First-principles data

Compound	Case	Functional	Result
Al(CH2)(CH3)Cl + OH abstraction channel of the gas-phase O + Al(CH3)2Cl reaction	-	ωB97M-V//ωB97X-D3(BJ)	Eckart transmission coefficient for the highest-energy transition state at 100 °C 1; Eckart transmission coefficient for the highest-energy transition state at 200 °C 1; Eckart transmission coefficient for the highest-energy transition state at 300 °C 1; Eckart transmission coefficient for the highest-energy transition state at 400 °C 1
IrCl(CO)3 + HI → IrI(CO)3 + HCl (gas-phase protonolysis)	-	ωB97M-V//ωB97X-D3(BJ)	Eckart transmission coefficient for the highest-energy transition state at 100 °C 1.1; Eckart transmission coefficient for the highest-energy transition state at 200 °C 1.1; Eckart transmission coefficient for the highest-energy transition state at 300 °C 1; Eckart transmission coefficient for the highest-energy transition state at 400 °C 1
the gas-phase ligand exchange Rh(acac)(cod) + SiCl4 → Rh(cod)Cl + SiCl3OC(CH3)(CHC(CH3)(O))	acac: acetylacetonate, cod: 1,5-cyclooctadiene	ωB97M-V//ωB97X-D3(BJ)	Eckart transmission coefficient for the highest-energy transition state at 100 °C 1; Eckart transmission coefficient for the highest-energy transition state at 200 °C 1; Eckart transmission coefficient for the highest-energy transition state at 300 °C 1; Eckart transmission coefficient for the highest-energy transition state at 400 °C 1
metathesis reaction TiHBr3 + SiH4 → TiH2Br2 + SiH3Br in the gas phase	-	ωB97M-V//ωB97X-D3(BJ)	Eckart transmission coefficient for the highest-energy transition state at 100 °C 1; Eckart transmission coefficient for the highest-energy transition state at 200 °C 1; Eckart transmission coefficient for the highest-energy transition state at 300 °C 1; Eckart transmission coefficient for the highest-energy transition state at 400 °C 1
gas-phase ligand exchange SiBr4 + Al(N(CH3)2)3 → SiBr3N(CH3)2 + Al(N(CH3)2)2Br	-	ωB97M-V//ωB97X-D3(BJ)	Eckart transmission coefficient for the highest-energy transition state at 100 °C 1; Eckart transmission coefficient for the highest-energy transition state at 200 °C 1; Eckart transmission coefficient for the highest-energy transition state at 300 °C 1; Eckart transmission coefficient for the highest-energy transition state at 400 °C 1
the gas-phase oxidative addition W(CO)5 + HBr → WHBr(CO)5	-	ωB97M-V//ωB97X-D3(BJ)	Eckart transmission coefficient for the highest-energy transition state at 100 °C 1; Eckart transmission coefficient for the highest-energy transition state at 200 °C 1; Eckart transmission coefficient for the highest-energy transition state at 300 °C 1; Eckart transmission coefficient for the highest-energy transition state at 400 °C 1
metathesis reaction Al(C2H5)2Cl + Zn(C2H5)2 → Al(C2H5)3 + Zn(C2H5)Cl in the gas phase	-	ωB97M-V//ωB97X-D3(BJ)	Eckart transmission coefficient for the highest-energy transition state at 100 °C 1; Eckart transmission coefficient for the highest-energy transition state at 200 °C 1; Eckart transmission coefficient for the highest-energy transition state at 300 °C 1; Eckart transmission coefficient for the highest-energy transition state at 400 °C 1
gas-phase protolysis Rh(EtCp)(CO)2 + CH3CH2OH → Rh(CH3CH2O)(CO)2 + EtCpH	EtCpH: 1-ethylcyclopentadiene	ωB97M-V//ωB97X-D3(BJ)	Eckart transmission coefficient for the highest-energy transition state at 100 °C 1; Eckart transmission coefficient for the highest-energy transition state at 200 °C 1; Eckart transmission coefficient for the highest-energy transition state at 300 °C 1; Eckart transmission coefficient for the highest-energy transition state at 400 °C 1
GeH4 + CH3C(O)OH → GeH3OC(CH3)(O) + H2 (gas-phase protonolysis)	-	ωB97M-V//ωB97X-D3(BJ)	Eckart transmission coefficient for the highest-energy transition state at 100 °C 2.2; Eckart transmission coefficient for the highest-energy transition state at 200 °C 1.6; Eckart transmission coefficient for the highest-energy transition state at 300 °C 1.4; Eckart transmission coefficient for the highest-energy transition state at 400 °C 1.3
the gas-phase protolysis BBr2OCH3 + CH3OH → BBr(OCH3)2 + HBr	-	ωB97M-V//ωB97X-D3(BJ)	Eckart transmission coefficient for the highest-energy transition state at 100 °C 1.1; Eckart transmission coefficient for the highest-energy transition state at 200 °C 1.1; Eckart transmission coefficient for the highest-energy transition state at 300 °C 1; Eckart transmission coefficient for the highest-energy transition state at 400 °C 1
Ta(CH3)2(NH2)Cl2 + NH3 → Ta(CH3)(NH2)2Cl2 + CH4 (gas-phase protonolysis)	-	ωB97M-V//ωB97X-D3(BJ)	Eckart transmission coefficient for the highest-energy transition state at 100 °C 4.5; Eckart transmission coefficient for the highest-energy transition state at 200 °C 2.4; Eckart transmission coefficient for the highest-energy transition state at 300 °C 1.8; Eckart transmission coefficient for the highest-energy transition state at 400 °C 1.5
gas-phase protolysis Mo((CH3)3CN)2(N(CH3)2)2 + CH3OH → Mo((CH3)3CN)2(N(CH3)2)(CH3O) + HN(CH3)2	-	ωB97M-V//ωB97X-D3(BJ)	Eckart transmission coefficient for the highest-energy transition state at 100 °C 1.3; Eckart transmission coefficient for the highest-energy transition state at 200 °C 1.2; Eckart transmission coefficient for the highest-energy transition state at 300 °C 1.1; Eckart transmission coefficient for the highest-energy transition state at 400 °C 1.1
the gas-phase protolysis GeCl2(OCH3)2 + CH3OH → GeCl(OCH3)3 + HCl	-	ωB97M-V//ωB97X-D3(BJ)	Eckart transmission coefficient for the highest-energy transition state at 100 °C 1; Eckart transmission coefficient for the highest-energy transition state at 200 °C 1; Eckart transmission coefficient for the highest-energy transition state at 300 °C 1; Eckart transmission coefficient for the highest-energy transition state at 400 °C 1
HfF3I + HI → HfF2I2 + HF (gas-phase protonolysis)	-	ωB97M-V//ωB97X-D3(BJ)	Eckart transmission coefficient for the highest-energy transition state at 100 °C 1; Eckart transmission coefficient for the highest-energy transition state at 200 °C 1; Eckart transmission coefficient for the highest-energy transition state at 300 °C 1; Eckart transmission coefficient for the highest-energy transition state at 400 °C 1
bimolecular oxidative-addition reaction between IrH(PF3)3(g) and NH3(g) producing IrH2(NH2)(PF3)3(g)	-	ωB97M-V//ωB97X-D3(BJ)	singlet-path transmission coefficient κ (Eckart tunneling, highest TS, 100 °C) 1; singlet-path transmission coefficient κ (Eckart tunneling, highest TS, 200 °C) 1; singlet-path transmission coefficient κ (Eckart tunneling, highest TS, 300 °C) 1; singlet-path transmission coefficient κ (Eckart tunneling, highest TS, 400 °C) 1
gas-phase insertion pathway from SiCl4 + GeH2 to GeH2ClSiCl3	-	ωB97M-V//ωB97X-D3(BJ)	Eckart transmission coefficient for the highest-energy transition state at 100 °C 1; Eckart transmission coefficient for the highest-energy transition state at 200 °C 1; Eckart transmission coefficient for the highest-energy transition state at 300 °C 1; Eckart transmission coefficient for the highest-energy transition state at 400 °C 1